| compound | space group | system | functional | remark | surface energy [J/m2] |
|---|---|---|---|---|---|
| Gd8GaAl7O24 | P-1 | (02-3) surface | r2SCAN | - | 1.6 |
| Ta8B11(1 0 7) surface | Imm2, #44 | - | r2SCAN | - | 3.1 |
| Zr3Ta2Ga3(10-10) surface | P6_3/mcm, #193 | - | r2SCAN | - | 2.1 |
| Ag2HgGeSeS3(0 1 0) surface | Cm, #8 | - | r2SCAN+rVV10 | perhaps lowered by a distortion | 0.5 |
| YInTe2 | R-3m | (0001) surface | r2SCAN | may be polar | 0.5 |
| GaSiO3(1 0 0) surface | I4_1/a, #88 | - | r2SCAN | - | 0.7 |
| HfVW | Imma | (112) surface | r2SCAN | - | 2.8 |
| CaNbO3 | Pnma | (210) surface | r2SCAN+rVV10 | - | 1.6 |
| Cd4BeSe5(1 3 2) surface | I-4, #82 | - | r2SCAN+rVV10 | - | 0.5 |
| Hf3O(11-23) surface | R-3c, #167 | - | r2SCAN | - | 2.0 |
| Pb2InI5(1 0 3) surface | I4/mcm, #140 | - | r2SCAN+rVV10 | - | 0.2 |
| YAgSn(20-23) surface | P6_3mc, #186 | - | r2SCAN+rVV10 | - | 1.4 |